{"compound": "substitutional Ti at the Ru site 2.2 Å below the Ru/Si-terminated (110) surface of CsCl-type RuSi", "method": "BEEF-vdW on rescaled rev-vdW-DF2 geometries", "remark": "the same calculation in rev-vdW-DF2 missed its lab check on pure metals", "formation energy of substitutional Ti on the Ru site (referenced to the elemental solids) [eV]": 0.49, "E_segr from a like site at 4.2 Å depth to this site (negative if exothermic) [eV]": -0.55}
{"compound": "orthorhombic Pca2_1 ZrO2:La (6.25% of cation sites) with compensating vacancies on 1.56% and additional uncompensated vacancies on 3.12% of the O sites", "system": "zero stress, single Zr30La2O61 SQS, single domain, axis 1 ∥ long axis, axis 3 ∥ P (fluorite reference)", "method": "r²SCAN+rVV10", "remark": "the gap is narrow, which makes responses unsure", "e33^clamped-ion [C/m2]": 0.58, "relaxed-ion minus clamped-ion piezoelectric constant e33 [C/m2]": -2.45, "clamped-ion C33 [GPa]": 393}
{"compound": "orthorhombic (Pca2_1) Hf0.5Zr0.5O2(111) ferroelectric capacitor with Ru(0001) electrodes at zero bias", "system": "6 cation planes thick, ordered alloy, hcp Ru strained to fit the film, abrupt single-domain model, polarization counted from cubic fluorite, with 1/2 O removed for each outermost cation at its top interface, polarized toward the top interface, planes counted from the interface that the polarization points away from", "method": "r²SCAN+rVV10", "remark": "not checked against measurements", "layer-projected DOS at the Fermi energy, cation layer 1 [per eV per cation]": 0.095, "layer-projected DOS at the Fermi energy, cation layer 2 [per eV per cation]": 0.0057, "layer-projected DOS at the Fermi energy, cation layer 3 [per eV per cation]": 0.00032, "layer-projected DOS at the Fermi energy, cation layer 4 [per eV per cation]": 0.00035, "layer-projected DOS at the Fermi energy, cation layer 5 [per eV per cation]": 0.0088, "layer-projected DOS at the Fermi energy, cation layer 6 [per eV per cation]": 0.17}
{"compound": "the gas-phase dissociative ionization e⁻ + SnCl3(NHtBu) → SnCl3⁺ + NHtBu + 2 e⁻", "method": "r²SCAN-D4//ωB97X-D3(BJ)", "remark": "not checked against measurements", "minimum energy thermochemically required for the reaction at 0 K [eV]": 11.36}
{"compound": "non-crystalline In–Ga–Zn oxide with [In]:[Ga]:[Zn] = 5:1:6", "system": "Zn atom (bonded to 4 O; 2.55 Å from the defect) at an O vacancy holding two H (charge +2; as one H on metal and a hydroxyl; the missing O was bonded to 2 In and 1 Ga; nearest metals Ga at 1.7 Å, In at 2.1 Å, Zn at 3.2 Å, In at 3.3 Å and Zn at 3.4 Å)", "method": "r2SCAN", "remark": "not checked against measurements; a learned potential made the glass; without the cell's charged background, about 0.2 eV higher per unit of positive charge; with the core hole its sign may differ", "ΔE_B(Zn 1s, initial state) with respect to the pristine-film Zn average [eV]": -0.08, "Zn 1s BE shift (initial state only, same atom, defective minus pristine) [eV]": 0.04}
{"compound": "Zn2SnO4", "space_group": "P4122", "system": "Sb on Sn's site", "method": "DD-RSH-CAM + a hydrogenic model with r²SCAN's band mass", "remark": "the host's gap may be too wide; this method missed its lab check", "(+/0) donor level above the valence band [eV]": 4.75, "(+/0) donor level below the conduction band [eV]": 0.03}
{"compound": "unsupported 5-cation-layer HfO2 (-111) slab cleaved from the monoclinic P21/c phase", "system": "ε_xx = ε_yy = -3%, clean slab", "method": "one-shot HSE06 on r²SCAN+rVV10 orbitals and geometries", "remark": "not checked against measurements", "γ_surf (mean of both faces, relative to the equally strained crystal) [J/m^2]": 0.97, "energy relative to the unstrained bulk monoclinic (P21/c) phase [meV per cation]": 353.2, "E_rel of the parent bulk at equal strain (ref. unstrained bulk m-phase, P21/c) [meV per cation]": 105.7}
{"compound": "Eu-doped monoclinic HfO2 (P21/c) with Eu on 12.5% of cation sites and charge-compensating vacancies on 3.12% of O sites", "system": "zero stress, one Hf28Eu4O62 special quasirandom structure (SQS)", "method": "PBEsol", "remark": "not checked against measurements", "pseudocubic lattice parameter, shortest axis [Å]": 5.155, "intermediate-length cell edge in the pseudocubic setting [Å]": 5.209, "largest of the three pseudocubic cell lengths [Å]": 5.310}
{"compound": "aqueous half-reaction [Fe(OH)2(H2O)4]⁺ + e⁻ ⇌ [Fe(OH)2(H2O)3] + H2O", "method": "ωB97M-V/SMD//B3LYP-D4 with no outer waters and a literature proton hydration energy", "remark": "this method missed its lab check; the method's mean absolute error on like measurements is 0.49 V", "standard-state reduction potential referenced to SHE [V]": 0.50}
{"compound": "the 180° domain wall on (010) in polar orthorhombic (Pca21) ZrO2", "system": "with the tetragonal pattern kept and the polar layers shifted by half a cell, at -2% biaxial strain across the polar axis", "method": "r²SCAN+rVV10", "remark": "not checked against measurements", "σ_DW [mJ/m²]": 315.5, "E_b for whole-wall migration by one step, oxygen staying within its cation tetrahedron [mJ/m²]": 29.4, "E_crit for rigid DW motion (0 K, O remaining in its cation tetrahedron) [MV/cm]": 1.9, "difference in polarization between the two sides of the wall, O staying in its cation tetrahedron [μC cm⁻²]": 121.3, "wall-normal expansion [pm]": 9}
{"compound": "single Ru adatom on Mo(110) with Ta in a quarter of its top layer", "method": "PBEsol", "remark": "the same calculation in r2SCAN+rVV10 missed its lab check on metal adatoms; the added element's arrangement is assumed", "E_ad, free-atom reference (negative for exothermic adsorption) [eV]": -7.198}
{"compound": "gas-phase silylation reaction Ga(CH3)3 + SiH4 → Ga(SiH3)(CH3)2 + CH4", "method": "ωB97X-D3(BJ)", "entropy change from separated reactants to the transition state on the singlet potential energy surface at 298 K and 1 bar [J/(mol K)]": -133.8, "zero-point vibrational energy contribution to the enthalpy of activation from separated reactants along the singlet path [kJ mol⁻¹]": 2.8}
{"compound": "monoclinic Al8Mo3", "space_group": "No. 12", "system": "v_Mo, Wyckoff multiplicity 4, point symmetry C_s, monoclinic angle β = 101°", "method": "RPBE + dilute-defect thermodynamics with r²SCAN vibrations", "remark": "the same calculation in r2SCAN missed its lab check on diffusion in compounds", "log10 of the equilibrium defect site fraction (per lattice site) at 400 °C, on-stoichiometry": -13.7, "lg c_d at thermal equilibrium, 400 °C, +0.2 at.% Al off stoichiometry, c_d per lattice site": -6.6, "lg c_d at thermal equilibrium, 400 °C, +0.2 at.% Mo off stoichiometry, c_d per lattice site": -20.0}
{"compound": "wurtzite ZnO with Li on 4.17% of the cation sites and Ga on 4.17% of the cation sites", "system": "stress-free, one quasi-random Zn44Li2Ga2O48 cell, lowest unconstrained path found for polarization reversal in 48 formula units", "method": "LDA", "remark": "not checked against measurements", "energy barrier to polarisation reversal, ΔE_b [meV per formula unit]": 62.4}
{"compound": "*CH2OH → *CHOH + *H on NiSi2(111) (Si-terminated)", "method": "r²SCAN+rVV10//rev-vdW-DF2", "remark": "the same calculation in rev-vdW-DF2 missed its lab check", "activation energy from the adsorbed reactant [eV]": 1.58}
{"compound": "amorphous WO3 surface bearing 4.1 OH groups per square nanometer, a model of the native oxide on W metal", "system": "reaction O-H* + Ru(EtCp)2 → O-Ru(EtCp)* + EtCpH (Ru(EtCp)2 = bis(ethylcyclopentadienyl)ruthenium) at a full inhibitor layer of acetic acid (bound by AcOH + OH* → C2H3O2* + H2O; 3.4 per nm²), less one molecule per cell,, 1.46 nm² supercell, gas pressure 10 Pa", "method": "transition-state theory on optB88-vdW//r²SCAN+rVV10", "remark": "not checked against measurements; from a constrained structure, not a true saddle; its electronic state is in doubt; one patch of a glass that a learned potential made; the separated products may be too high; with estimated vibrations", "log10(r_net / s⁻¹) per site at 150 °C, competing reactions neglected": -4.8, "log10(r_net / s⁻¹) per site at 250 °C, competing reactions neglected": -3.2, "log10(r_net / s⁻¹) per site at 350 °C, competing reactions neglected": -2.7}